DFT results

1. OH-terminated 4H-SiC(0001) (one OH per surface Si atom), RuO4 adsorbed, 0.98 nm² cell: r2SCAN+rVV10 (remark: an electron probably moves on adsorption; on the hexagonally stacked one of this polytype's two terraces) dipole moment change per cell upon adsorption (positive end outward = positive) -0.02 e Å, zero-point vibrational energy correction to E<sub>ads</sub> 0.01 eV, ΔS<sub>ads</sub> (harmonic, 250 °C, 1 bar) -137 J/(mol K)
2. AlCl3(ads) on freestanding ML-WS2, adsorbed without dissociation, 0.72/nm²: RPBE-D3//r2SCAN+rVV10 (remark: not checked against measurements; counts from the monomer, though the vapour can be largely dimers) binding energy to the surface (negative if bound) -0.80 eV
3. vapor-phase elimination of atomic Cl from CuCl(C<sub>2</sub>H<sub>4</sub>) to give Cu(C<sub>2</sub>H<sub>4</sub>): ωB97M-V//ωB97X-D3(BJ) (remark: not checked against measurements) bond dissociation energy (BDE) at 0 K 5.14 eV
4. GeH4 adsorbed on a free monolayer of MoS2, coverage 0.72 per nm², intact: r2SCAN+rVV10 shortest non-bonded adsorbate Ge to surface S distance 3.51 Å, largest Ge-H bond length change, adsorbed minus free molecule 0.003 Å
5. H-terminated Si(001)-(2×1) with nonrebonded SB steps, reaction SnCl4(g) + H* → SnCl3* + HCl(g) (exchange with a surface group; the two bonds swap partners) at a surface Si atom at a step's edge, 4.73 nm² cell: HSE06-D3(BJ)//r2SCAN+rVV10 with a ωB97M-V cluster correction (remark: not checked against measurements) precursor-state adsorption energy before reaction (negative = bound) -0.49 eV, E<sub>rxn</sub> (separated products vs. separated reactants) -0.13 eV, pre-desorption reaction energy, from separated reactants to adsorbed products -0.39 eV, desorption energy E<sub>des</sub> (gaseous product) 0.27 eV
6. amorphous indium gallium zinc oxide with an atomic ratio of In:Ga:Zn = 2:2:1, In atom (bonded to 6 O at 2.07 to 2.44 Å), defect-free, quenched sample 2: r2SCAN with semicore states (remark: such values missed their lab check, which had only other elements; a learned potential made the glass) ¹¹⁵In NQCC (C_Q) 236 MHz
7. dissociation of adsorbed MoO<sub>2</sub>Cl<sub>2</sub> into adsorbed MoOCl<sub>2</sub> and O on CH<sub>3</sub>-precovered Mo(110) (3.6 CH<sub>3</sub> per nm²), 1.12 nm² cell: RPBE//rev-vdW-DF2 energy of the activated complex relative to the reactant in the gas phase -2.61 eV, change in transition-state energy from the clean surface, with both energies relative to the gas 0.19 eV
8. elementary step RuH<sub>2</sub>(PF<sub>3</sub>)<sub>2</sub>* + * → RuH<sub>2</sub>(PF<sub>3</sub>)* + PF<sub>3</sub>* on Al-terminated RuAl(100): harmonic transition-state theory on rev-vdW-DF2 (remark: this method missed its lab check on barriers) base-10 logarithm of the forward reaction rate constant in s⁻¹ at 200 °C -4.0, base-10 logarithm of the forward reaction rate constant in s⁻¹ at 300 °C -0.8, base-10 logarithm of the forward reaction rate constant in s⁻¹ at 400 °C 1.5
9. elementary step Si<sub>2</sub>* → 2Si* on the Ru(0001) surface: harmonic transition-state theory on r2SCAN+rVV10//rev-vdW-DF2 (remark: the same calculation in rev-vdW-DF2 missed its lab check on barriers) log₁₀(k_−1/s⁻¹), reverse step, per site with θ = 1 for each reacting adsorbate, T = 300 °C 8.6
10. α-Al2O3 (R-3c), interstitial Al, charge -1, atom: Al with 3 O at 1.90 to 1.92 Å and 2 Al at 2.23 to 2.30 Å, part of the defect: HSE06 ΔSCF on r2SCAN geometries (remark: such values missed their lab check, which had only other elements) Al 2p core-level binding energy shift from the defect-free crystal -4.41 eV
11. N vacancy near the interface of a SiO<sub>2</sub> layer on top of Si<sub>3</sub>N<sub>4</sub>, 5.8 Å into the amorphous Si3N4 from interface 1, at a site bonded to 3 Si, Fermi level at the VBM of amorphous Si3N4, against N2 molecules: HSE (remark: one site in one model; includes a wider rearrangement of the stack; the carrier is trapped on other atoms nearby; not converged with the cell's size; not checked against measurements) formation energy of the +2 charge state 1.92 eV
12. solid Si5H8Cl4 (SMILES Cl[SiH2][Si]([SiH2]Cl)([SiH2]Cl)[SiH2]Cl), molecular crystal, space group I-4, 1 formula unit per primitive cell: rev-vdW-DF2 volumetric mass density 1.684 g/cc, lattice constant a 9.078 Å, lattice constant c 6.946 Å, frequency of the lowest optical mode at the Γ point 55 cm^-1
13. NiCl<sub>2</sub>(10-14), top Ni atom (originally bonded to 5 Cl) carrying 1 THF, 1.44 nm² cell: r2SCAN+rVV10 Bader net atomic charge (NAC) of Ni 1.17 e, combined Bader charge of the ligands 0.07 e, outward shift of the Ni atom 0.22 Å, shortest bond distance from the Ni atom to the surface 2.35 Å, CN of Ni to the surface (remaining bonds, excluding ligands) 5
14. cobalt at the coincidence-lattice interface of iridium (111) with the titanium-terminated (111) face of TiN, one solute atom per 1.02 nm², matched at 16:13 surface cells, rotated by 13.9°, TiN strained by 0.8% and 0.8%: r²SCAN (remark: not checked against measurements; an idealized interface, with no sites tried inside the TiN; the conductor would break within itself first) free-surface segregation energy, solute on the TiN fracture surface, referenced to a substitutional site in bulk iridium (negative if bound) 0.62 eV
15. amorphous Si<sub>3</sub>N<sub>4</sub> surface with 4.3 F/nm² and 4.3 NH/nm², etch step (*N)3SiF + HF(g) + NH3(g) → (*N)2SiF2 + *NH + NH3(g) (HF breaking the Si-N back bond, with NH3 as the proton's relay), at the Si that starts bonded to F at 1.58, N at 1.73, N at 1.77 and N at 1.80 Å, whose 1.80 Å bond breaks, 1.16 nm² cell: HSE06-D3(BJ)//r2SCAN+rVV10 (remark: its edge-sharing tetrahedra may be unusually reactive; one patch of a glass that a learned potential made; one site of one small amorphous model; the surface is metastable, as it has a lower form) calculated band gap E<sub>g</sub> of the thin slab after reaction (surface states included, any gas-phase product removed) 5.04 eV, E<sub>HOMO</sub> of the reacted slab (E<sub>vac</sub> = 0, any gas product removed) -6.97 eV, lowest unoccupied energy level of the slab relative to vacuum after the reaction step and removal of any gaseous product -1.93 eV
16. a shorted capacitor of wurtzite Al0.67Sc0.33N (0001) between SrO-ended SrMoO3(001) electrodes, 8 cation planes thick, ordered alloy with zigzag chains of the rarer cation, cubic perovskite SrMoO3 strained to fit the film, abrupt single-domain model, at the interface that the polarization points toward: r2SCAN+rVV10 (remark: not checked against measurements; an electrode reconstructed) N(film)–Sr(electrode) contacts per unit interface area 6.0 per nm², minimum d(N–Sr) across the interface (film N, electrode Sr) 2.86 Å, mean separation of film N and electrode Sr atoms in contact across the interface 3.07 Å, Al(film)–Sr(electrode) contacts per unit interface area 12.1 per nm², minimum d(Al–Sr) across the interface (film Al, electrode Sr) 3.09 Å, mean separation of film Al and electrode Sr atoms in contact across the interface 3.36 Å
17. reaction in water from reactants Si(NH<sub>2</sub>)<sub>2</sub>(NHSiH<sub>3</sub>)<sub>2</sub> and H<sub>3</sub>PO<sub>4</sub> to products SiH<sub>3</sub>(NH<sub>2</sub>) and Si(NH<sub>2</sub>)<sub>2</sub>(NHSiH<sub>3</sub>)(OP(O)(OH)<sub>2</sub>), undissociated molecules at 1 mol/L in pure water, no explicit solvent: LC-ωPBE-D3(BJ)/SMD//B3LYP-D4 (remark: checked against only a few measurements) Gibbs free energy of reaction at 25 °C -69.9 kJ/mol
18. amorphous InGaZnO4, Ga atom (bonded to 5 O; 3.57 Å from the defect) at interstitial H (charge -1; as H on metal; nearest metals Ga at 1.9 Å, In at 1.9 Å, Ga at 3.2 Å, Ga at 3.2 Å and Ga at 3.4 Å): r²SCAN (remark: such values missed their lab check; a learned potential made the glass; usually not the lowest form at this charge; includes a lasting rearrangement of the glass) ⁷¹Ga quadrupole coupling constant (C_Q) -19.3 MHz, quadrupole asymmetry parameter η 0.48
19. TiN(001)/a-ZrO<sub>2</sub>/TiN(001) MIM structure with 5.2 added oxygen atoms per nm², Zr atom (bonded to 6 O at 1.91 to 2.21 Å; 3.2 Å into the amorphous ZrO2 from the electrode's outer plane) in a stack: r2SCAN ΔSCF (remark: atoms' shifts narrowly missed their lab check; one small model of the interface; the oxide's binding energies are probably too high) Zr 3d binding-energy shift from gaseous ZrF<sub>4</sub> (Fermi-level reference for the solid, vacuum-level reference for the gas) -9.62 eV
20. formation of RhCl2 and SiCl4 from RhCl3 and SiCl3 via gas-phase abstraction: ωB97X-D3(BJ) (remark: a ground state's spin is unsure) activation entropy at 298 K and 1 bar relative to the separated reactants on the doublet surface -169.4 J/(mol K), ΔZPE‡ (doublet, relative to separated reactants) 1.2 kJ/mol
21. clean NiSi(010) (Pnma setting, b the shortest axis), Cl atom (in Cl3MoO; bonded to Mo, and to Ni of the surface; one of 2 alike) of reacted MoOCl4 (split into Cl3MoO (on Ni and Si) and Cl (on Si)), coverage 0.89 per nm²: r2SCAN ΔSCF on r2SCAN+rVV10 geometries (remark: its lab check passed, but had no case like this; the thin slab distorts; the surface is metastable, as it has a lower form; other products may be lower) Cl 2p3/2 BE (vs. E<sub>F</sub>, one-point calibration to experiment) 198.04 eV
22. α-cristobalite SiO2(101) with 4.9 single silanols per nm², ordered monolayer of the silanetriol C12H12O3Si (O-H* + R-Si(OH)3 → O-Si(OH)2R* + H2O, R = biphenyl-4-yl), 2.45 molecules per nm², 1 per cell: BEEF-vdW on rev-vdW-DF2 geometries (remark: not checked against measurements; the silanes aren't cross-linked) monolayer formation energy per molecule from the uncoated substrate and the vapor (negative values favorable) -1.13 eV
23. free-standing (-101) slab of monoclinic (P21/c) ZrO<sub>2</sub> with 6 cation layers, bare: r2SCAN+rVV10 (remark: not checked against measurements) mean bond length in cation plane 1 from each surface, averaged over both sides 2.044 Å, mean bond length in cation plane 2 from each surface, averaged over both sides 2.138 Å, mean bond length in cation plane 3 from each surface, averaged over both sides 2.163 Å
24. Li and P co-doped wurtzite AlN (12.5% and 12.5% of cation sites, respectively), stress-free, one quasi-random Al36Li6P6N48 cell: r²SCAN (remark: not checked against measurements) cell length a 3.098 Å, c-axis lattice parameter 4.954 Å
25. polar o-Hf<sub>0.5</sub>Zr<sub>0.5</sub>O<sub>2</sub> with 3.12% of the cations replaced by Mg and 1.56% of the O sites left vacant as compensation, (111) film at +3% biaxial strain, one quasi-random Zr16Hf15MgO63 cell, uniform polarization reversal through the tetragonal structure: r2SCAN+rVV10 (remark: not checked against measurements; the tetragonal structure is distorted; the reversed state isn't stable) energy barrier to the tetragonal phase 22.1 meV per formula unit
26. P at the Ru(0001)/O-terminated α-quartz SiO<sub>2</sub>(0001) coincidence interface, most stable site, one solute atom per 0.82 nm², matched at 13:4 surface cells, rotated by 13.9°, SiO2 strained by -0.9% and -0.9%: r²SCAN (remark: an idealized interface, with no sites tried inside the SiO2) minimum P-O distance from the solute 1.58 Å, Bader charge of the P solute 1.69 e, Voronoi polyhedral volume of the P solute atom 10.6 Å3
27. gas-phase dissociation MeOCH2CH2OMe → CH3OCHCH2OCH3 + H, parent molecule: 1,2-dimethoxyethane: CCSD(T)//ωB97X-D3(BJ) (remark: not checked against measurements) bond dissociation energy (BDE) at 0 K 4.02 eV
28. gaseous [V(SMe)4]2: PBE0-D3(BJ) (remark: a ground state's spin is unsure) E(BS singlet) − E(triplet) 0.9 kJ/mol
29. reaction Mo((CH3)3CN)2(N(CH3)2)2* → Mo((CH3)3CN)2(N(CH3)2)* + N(CH3)2* on Si-terminated tetragonal MoSi2(112) precovered with 15.7 Si per nm², 1.65 nm² cell: harmonic transition-state theory on optB88-vdW//rev-vdW-DF2 (remark: the same calculation in rev-vdW-DF2 missed its lab check on clean surfaces' barriers; the surface itself rearranges; the layer rearranges into a lower form than its reference; the search may have missed a lower arrangement of the layer; the layer is metastable; may be too fast, as any rise to the separated fragments isn't counted) base-10 logarithm of the forward reaction rate constant in s⁻¹ at 200 °C 10.1, base-10 logarithm of the forward reaction rate constant in s⁻¹ at 300 °C 10.5, base-10 logarithm of the forward reaction rate constant in s⁻¹ at 400 °C 10.8, log10 of the reaction probability per gas-surface collision at 300 °C 0.0
30. MoBr adsorbed on the (110) facet of Mo<sub>5</sub>Si<sub>3</sub> with Si as the terminating layer: rev-vdW-DF2 (remark: this method missed its lab check) E<sub>form</sub> (ref. Mo(s), HBr(g), H<sub>2</sub>(g)) -0.70 eV
31. gas-phase fragmentation of the MnCl<sub>2</sub>⁻ anion to MnCl⁻ and atomic chlorine: ωB97M-V//ωB97X-D3(BJ) (remark: not checked against measurements) reaction energy for dissociation at 0 K 4.68 eV
32. Cl_O in amorphous In-Ga-Zn-O (In:Ga:Zn = 2:3:1), at an O site originally bonded to Ga at 1.94 Å, Ga at 2.06 Å, In at 2.23 Å, In at 2.37 Å: HISS (remark: a learned potential made the glass; not checked against measurements; one site in one model) ΔE<sub>rxn</sub> of O vacancy filling (½Cl<sub>2</sub> reference, charge 0 → +1, E<sub>F</sub> = E<sub>C</sub>, negative when favored) -1.65 eV, ΔE<sub>rxn</sub> of O vacancy filling (½Cl<sub>2</sub> reference, charge +2 → +1, E<sub>F</sub> = E<sub>C</sub>, negative when favored) -2.22 eV